orthorhombic perovskite barium hafnium sulfide, neutral v_{S} defect, S-rich growth conditions, 4c site at fractional coordinates (0.5, 0.25, 0.56) | r²SCAN | unrelaxed defect formation energy 4.51 eV | variation of the total magnetic moment 0.0 μ_B
orthorhombic Ir₃Si₄ (#62), neutral v_{Si} defect, Si-rich growth conditions, 4c site at fractional coordinates (0.45, 0.25, 0.97) | r²SCAN | unrelaxed defect formation energy 3.04 eV | variation of the total magnetic moment 0.0 μ_B
hexagonal Y₃RuAl₃Sn₂ (#189), neutral v_{Sn} defect, at the Sn-rich extreme | r²SCAN | unrelaxed defect formation energy 2.54 eV | variation of the total magnetic moment 0.0 μ_B
cubic InAl₃P₄ (#215), neutral v_{Al} defect, at the Al-rich extreme | r²SCAN | unrelaxed defect formation energy 5.52 eV | variation of the total magnetic moment 3 μ_B
V2IrB2 (Pnnm), neutral B vacancy, site 4g at 0.38 0.27 0, B-rich | r²SCAN | unrelaxed defect formation energy 1.99 eV | variation of the total magnetic moment 0.0 μ_B
triclinic La₃TaO₇ (#2), neutral v_{Ta} defect, Ta-rich growth, Wyckoff site 1b at x = 0, y = 0, z = 0.5 | r²SCAN | unrelaxed defect formation energy 20.21 eV | variation of the total magnetic moment 1 μ_B
D022 TaPd₃, neutral v_{Pd} defect, Pd-rich growth, Wyckoff site 2b at x = 0, y = 0, z = 0.5 | r²SCAN | unrelaxed defect formation energy 2.08 eV | variation of the total magnetic moment 0.0 μ_B
M-yttrium tantalate, neutral v_{Ta} defect, at the Ta-rich extreme | r²SCAN | unrelaxed defect formation energy 19.15 eV | variation of the total magnetic moment 1 μ_B
orthorhombic NbNiTe₅ (#63), neutral v_{Te} defect, 8f position, fractional coordinates 0, 0.4, 0.07, tellurium-rich environment | r²SCAN+rVV10 | unrelaxed defect formation energy 1.96 eV | variation of the total magnetic moment 0.0 μ_B
tetragonal Sr₃Sc₂O₆ (#139), neutral v_{O} defect, Wyckoff 4e, x = 0, y = 0, z = 0.3, oxygen-rich growth conditions | r²SCAN | unrelaxed defect formation energy 6.54 eV | variation of the total magnetic moment 0.0 μ_B
hexagonal Ba₃FeN₃ (#176), neutral v_{N} defect, at the N-rich extreme | r²SCAN | unrelaxed defect formation energy 2.66 eV | variation of the total magnetic moment 1 μ_B
tetragonal Mg₁₄CdZnO₁₆ (#123), neutral v_{Cd} defect, at the Cd-rich extreme | r²SCAN | unrelaxed defect formation energy 4.40 eV
NASICON-type calcium titanium phosphate, neutral v_{O} defect, 18f position, fractional coordinates 0.07, 0.21, 0.69, oxygen-rich environment | r²SCAN | unrelaxed defect formation energy 5.20 eV | variation of the total magnetic moment 0.0 μ_B
AlB2-type vanadium diboride, neutral Va_{B} defect, at the B-rich extreme | r²SCAN | unrelaxed defect formation energy 0.85 eV | variation of the total magnetic moment 0.0 μ_B
orthorhombic La₂TiO₅, neutral v_{La} defect, La-rich growth conditions, 4c site at fractional coordinates (0.14, 0.25, 0.56) | r²SCAN | unrelaxed defect formation energy 15.36 eV | variation of the total magnetic moment 1 μ_B
hexagonal Cu₂ZrSn (#194), neutral v_{Cu} defect, at the Cu-rich extreme | r²SCAN | unrelaxed defect formation energy 0.44 eV | variation of the total magnetic moment 0.0 μ_B
tetragonal CuHg₂GaTe₄ (#121), neutral v_{Cu} defect, at the Cu-rich extreme | r²SCAN+rVV10 | unrelaxed defect formation energy 0.32 eV
cubic Laves phase ZrMo₂, neutral v_{Mo} defect, at the Mo-rich extreme | r²SCAN | unrelaxed defect formation energy 3.85 eV | variation of the total magnetic moment 0.0 μ_B
tetragonal Nb₅Ga₃ (#140), neutral v_{Ga} defect, under Ga-rich growth conditions, 4a site at x = 0, y = 0, z = 0.25 | r²SCAN | unrelaxed defect formation energy 3.37 eV | variation of the total magnetic moment 0.0 μ_B
rhombohedral ScZr₄Se₈ (#166), neutral v_{Se} defect, Se-rich growth conditions, 6c site at fractional coordinates (0, 0, 0.25) | r²SCAN | unrelaxed defect formation energy 3.86 eV
tetragonal Sr₂CuTeO₆ (strontium copper tellurate) (#87), neutral v_{Sr} defect, at the Sr-rich extreme | r²SCAN | unrelaxed defect formation energy 9.77 eV | variation of the total magnetic moment 0.0 μ_B
orthorhombic LaNi₂In (#51), neutral v_{Ni} defect, Wyckoff 2e, x = 0.25, y = 0, z = 0.89, nickel-rich growth conditions | r²SCAN | unrelaxed defect formation energy 0.88 eV | variation of the total magnetic moment 0.0 μ_B
triclinic Ta₆S (#2), neutral v_{S} defect, at the S-rich extreme | r²SCAN | unrelaxed defect formation energy 3.87 eV | variation of the total magnetic moment 0.0 μ_B
tetragonal ZrSiTe (zirconium silicon telluride) (#129), neutral v_{Si} defect, at the Si-rich extreme | r²SCAN+rVV10 | unrelaxed defect formation energy 2.53 eV | variation of the total magnetic moment 0.0 μ_B